Au4Mg2Pd3 (space group C2/m, monoclinic) / DFT-r2SCAN / shear modulus 40.3 GPa / Young's modulus 110 GPa / Poisson ratio 0.37 / density 13 g/cm³ / hydrostatic bulk modulus 138 GPa / universal anisotropy index 0.84
Ti6ZnBi (space group P-6m2) / DFT-r2SCAN / reflectance (450 nm) 47 % / reflectance (550 nm) 54 % / reflectance (633 nm) 56 % / reflectance (650 nm) 56 %
Cu3SeTe2 (space group Imm2, orthorhombic) / DFT-r2SCAN / mean Bader charge (Cu) 0.31 e / mean Bader charge (Te) -0.18 e / mean Bader charge (Se) -0.57 e
Ag9Al2Sn (space group P4/mmm) / DFT-r2SCAN / unscreened plasma energy of free electrons 7.40 eV / least unscreened plasma energy over polarisations 6.90 eV / plasmonic quality −ε1/ε2 at 633 nm 2.3 / sunlight absorbed by an opaque piece 19 % / daylight through a 10 nm film 39 % / width of hyperbolic range 0.00 eV
AgBiSe2 (space group Fdd2, orthorhombic) / r2SCAN+rVV10 shifted to the HSE06 gap / calculated onset above band gap 0.14 eV / onset of direct absorption at 10 per μm 1.01 eV / direct absorption at 589 nm 37 per μm / efficiency of an ideal solar cell 0.5 μm thick by direct absorption 22.4 %
Na5Tl2O5 (space group C2/m) / DFT-r2SCAN / states at Fermi level with spin-orbit coupling 0.10 per eV per atom
AlGa4Y (space group Pmma, orthorhombic) / DFT-r2SCAN / interband ε2 (0.5 eV) 119 / interband ε2 (0.75 eV) 89 / interband ε2 (1 eV) 89 / interband ε2 (1.25 eV) 81 / interband ε2 (1.5 eV) 55 / interband ε2 (2 eV) 37
Ga2Rh4YZn (space group P4/mmm, tetragonal) / DFT-r2SCAN / bulk modulus 174 GPa
B4NbTi3 (space group Pm, monoclinic) / DFT-r2SCAN / unscreened plasma energy of free electrons 4.24 eV / least unscreened plasma energy over polarisations 3.05 eV / lowest plasmon 21.44 eV / sunlight absorbed by an opaque piece 48 % / daylight through a 10 nm film 23 % / width of hyperbolic range 0.00 eV
NbO12P3Ta (space group R3c, rhombohedral) / DFT-r2SCAN / electrons per atom (filled shells, O 2p) 4.8 / band centre from the valence band top (filled shells, O 2p) -6.49 eV
AlCu2Ni4 (space group P2_1/m, monoclinic) / DFT-r2SCAN / magnetic moment 0.00 μB/atom
AgAu2BaGa2 (space group P-3m1, trigonal) / DFT-r2SCAN / elastic constant (C11) 122 GPa / elastic constant (C12) 65.0 GPa / elastic constant (C13) 41.0 GPa / elastic constant (C33) 95.7 GPa / elastic constant (C44) 20.3 GPa / elastic constant (C14) 6.9 GPa
CsNpO6Pu (space group C2/m, monoclinic) / r2SCAN+U / sizes of spin moments (with spin-orbit coupling, Np) 0.92 μB / sizes of spin moments (with spin-orbit coupling, Pu) 2.57 μB / net spin moment (with spin-orbit coupling) 2.83 μB per formula unit
GeNb6Sb (space group Pm-3, cubic) / DFT-r2SCAN / electrons per atom (filled shells, Nb 4d) 4.3 / band centre from the Fermi level (filled shells, Nb 4d) -1.83 eV / electrons per atom (filled shells, Ge 4s) 1.3 / band centre from the Fermi level (filled shells, Ge 4s) -9.14 eV / electrons per atom (filled shells, Ge 4p) 2.9 / band centre from the Fermi level (filled shells, Ge 4p) -3.15 eV
GaGe3Se4Y8 (space group R-3m, rhombohedral) / r2SCAN+rVV10 / absorption of a small sphere in water (400 to 700 nm) 17 μm²/μm³ / absorption of a small sphere in water (700 to 1350 nm) 8.9 μm²/μm³
Br5PaRb (space group C2/c, monoclinic) / r2SCAN+rVV10 / field gradient Vzz (Rb) -2.32 ×10²¹ V/m² / field gradient's asymmetry (Rb) 0.41 / quadrupole coupling size (Rb) 7.48 MHz / highest NQR line (Rb) 3.84 MHz